Computed values

Q: What does binary-encounter-Bethe (BEB) theory on Hartree-Fock orbitals with an ωB97M-V threshold give for gaseous Sb(SiMe3)2 (name: bis(trimethylsilyl)antimony) (remark: not checked against measurements)?
A: The electron-impact ionization rate coefficient (Maxwellian electrons, kT = 2 eV) is 1.8e-15 m³/s, the electron-impact ionization rate coefficient (Maxwellian electrons, kT = 3 eV) is 1e-14 m³/s, the electron-impact ionization rate coefficient (Maxwellian electrons, kT = 5 eV) is 5.2e-14 m³/s and the electron-impact ionization rate coefficient (Maxwellian electrons, kT = 10 eV) is 2.3e-13 m³/s.

Task: estimate the r2SCAN result for GaAs (F-43m) with Mg on 3.12% of the Ga sites (6.9×10²⁰ cm⁻³) (periodic array of neutral dopants, at the undoped r2SCAN lattice) (remark: not checked against measurements).
Answer: change from spin-orbit coupling in the Fermi level's depth in the band (undoped host with as many holes in rigid bands) 0.097 eV

Q: What does PBEsol on HSE06 geometries give for the Al-vacancy pair (Al_Si–V_N) in β-Si3N4 [P63/m] (charge +1, spin 1/2, on the N site with 3 Si at a mean 1.73 Å, about Cs symmetry, nucleus: N with 2 Si at 1.72 Å and 1 Al at 1.77 Å, 3.21 Å from the atom with the most spin) (remark: this charge is never the stable one)?
A: The isotropic ¹⁴N hyperfine coupling a is 4.62 MHz, the axial ¹⁴N hyperfine coupling b (A∥ = a + 2b) is 0.99 MHz, the quadrupole coupling eQVzz/h of ¹⁴N is -1.48 MHz and the net spin on the atom (in its Voronoi cell) is 0.021 electrons.

Task: estimate the PBE0-D3(BJ)//ωB97X-D3(BJ) result for the gas-phase dissociative ionization e⁻ + Zr(NEt2)4 → Zr(NEt2)3 + NEt2⁺ (rearranged) + 2 e⁻ (remark: not checked against measurements).
Answer: thermochemical threshold energy at 0 K 8.80 eV

Q: What does r²SCAN + defect scattering theory give for off-center O on Ni's site in NiSi [Pnma] (remark: not checked against measurements)?
A: The residual resistivity in the dilute limit (averaged over directions) is 21.6 μΩ cm per at.%, the residual resistivity in the dilute limit (along a) is 17.1 μΩ cm per at.%, the residual resistivity in the dilute limit (along b) is 20.5 μΩ cm per at.% and the residual resistivity in the dilute limit (along c) is 27.1 μΩ cm per at.%.

Task: estimate the RPBE result for Ni diffusion within the Σ5 symmetric tilt grain boundary with (310) boundary plane and [001] tilt axis in fcc Cu (remark: the same calculation in r2SCAN missed its lab check).
Answer: migration barrier of the pair of substitutional Ni and a vacancy on Cu sites (along [001]) 0.68 eV, migration barrier of the pair of substitutional Ni and a vacancy on Cu sites (along [1-30]) 0.81 eV, migration barrier of the Ni interstitial or interstitialcy (along [001]) 0.40 eV and migration barrier of the Ni interstitial or interstitialcy (along [1-30]) 0.77 eV

Task: estimate the LDA result for perovskite SrHfO3 with 1 Y substituting for Hf and 1 H interstitial per 8 formula units (stress-free P1 cell, most stable ordering found, pseudocubic frame with a ≤ b ≤ c, single-domain state at 0 K, strain held fixed) (remark: the same calculation in r2SCAN+rVV10 missed its lab check).
Answer: lowest principal static permittivity 23.8, middle principal static permittivity 28.1 and highest principal static permittivity 32.7

Task: estimate the a collision-limit estimate on ωB97M(2)//PBE0-D3(BJ) result for the gas-phase reaction InMe3(NH3) → InMe3 + NH3 (remark: not checked against measurements).
Answer: log10 of an upper bound on the high-pressure rate constant in s⁻¹ (200 °C) 10.0, log10 of an upper bound on the high-pressure rate constant in s⁻¹ (300 °C) 11.2 and log10 of an upper bound on the high-pressure rate constant in s⁻¹ (400 °C) 12.0

Q: What does r²SCAN+rVV10 give for the polar Pca2₁ phase of Hf0.5Zr0.5O2 with 6.25 cat.% Ga and compensating vacancies on 1.56% of O sites ((111) epitaxial film, biaxial strain of +2%, alloy modelled by one Hf15Zr15Ga2O63 SQS, spatially uniform switching by oxygen transit through the metal planes, via Pbcm) (remark: not checked against measurements)?
A: The switching barrier is 162.0 meV per formula unit, the energy of the reversed state relative to the start, with the dopants left in place is 11.8 meV per formula unit, the spontaneous polarization (half the charge switched along c) is 75.1 μC/cm² and the spontaneous polarization (normal to the film) is 42.7 μC/cm².

Task: estimate the ωB97M-V//ωB97X-D3(BJ) result for the gas-phase electron-impact dissociative ionization Mo(CO)4(N2) + e⁻ → N2⁺ + Mo(CO)4 + 2e⁻ (remark: not checked against measurements).
Answer: thermochemical threshold energy at 0 K 16.70 eV

Q: What does r2SCAN give for Si_Ni-V_Ni pair in Ni2Si [Pnma] (remark: this method missed its lab check on diffusion in compounds)?
A: The effective formation energy (stoichiometric crystal at 300 °C) is 3.07 eV.

Task: estimate the HSE06 result for B on Ti's site in rutile TiO2 [P42/mnm] (with the pure elements as reservoirs) (remark: a hybrid suits this metal reservoir poorly; not checked against measurements).
Answer: formation energy with Fermi level in mid gap 4.36 eV, most stable charge with Fermi level in mid gap -1 e, formation energy with Fermi level at valence band top (charge +3) 2.23 eV, formation energy with Fermi level at valence band top (charge +2) 3.18 eV and formation energy with Fermi level at valence band top (charge -1) 6.06 eV

Task: estimate the LAK on r²SCAN geometries result for an O atom (bonded to 1 In and 2 Ga; 2.40 Å from the defect) at interstitial H (charge -1; as a hydroxyl; nearest metals Ga at 2.4 Å, Ga at 2.4 Å, Ga at 2.5 Å, In at 2.7 Å and In at 2.9 Å) in amorphous In-Ga-Zn oxide (In:Ga:Zn = 1:4:1) (remark: such values missed their lab check; a learned potential made the glass; metals trap two of the electrons, and in HSE06 such forms are almost never as stable as charge +1; includes a lasting rearrangement of the glass).
Answer: quadrupole coupling C_Q of ¹⁷O 5.59 MHz

Q: What does r²SCAN+rVV10 give for (2,4-dimethylpentadienyl)(ethylcyclopentadienyl)ruthenium adsorbed on a full inhibitor layer of butylphosphonic acid (bound by BuPO3H2 + OH* → PC4H10O3* + H2O; 3.4 per nm²) on amorphous SiO2 with 4.1 OH/nm² (1.45 nm² surface unit cell) (remark: one patch of a glass that a learned potential made; the slab has a lower form)?
A: The shortest distance from the molecule's H to an inhibitor's O is 2.44 Å, the height of the precursor's Ru above the undisturbed layer's top heavy atom is 0.0 Å and the net Bader charge of the adsorbed molecule is 0.02 e.

Task: estimate the ωB97X-D3(BJ) result for the gas-phase protolysis CuCl + HN(CH3)2 → Cu(N(CH3)2) + HCl.
Answer: Cu-Cl distance (reacting bond in the first reactant) 2.08 Å, Cu-Cl Mayer bond order (reacting bond in the first reactant) 0.94, Hirshfeld charge on the Cu in the first reactant 0.42 e, H-N distance (reacting bond in the second reactant) 1.01 Å and H-N Mayer bond order (reacting bond in the second reactant) 0.98

Task: estimate the HSE06 on r²SCAN geometries result for a Zn atom (bonded to 5 O at 2.00 to 2.41 Å) in In-Ga-Zn oxide (amorphous, 1:1:4 metal atomic ratio) (melt-quench model no. 3, without defects) (remark: such values missed their lab check; a learned potential made the glass).
Answer: quadrupole coupling C_Q of ⁶⁷Zn 18.2 MHz